Compound, Space group, Case, Theory, Remark, Surface energy γ [J m-2]
Al1 Ba2 Sb1 (010) surface, "Amm2, No. 38", 5.2 Å thick film, PET-OMat-S (machine-learned potential), -, 0.43
vacancy-ordered double perovskite Cs2WCl6, Fm-3m, "(111) surface, 12.2 Å film", DFT (PBEsol), doubtful: it includes the strain energy of another functional's geometry, 0.08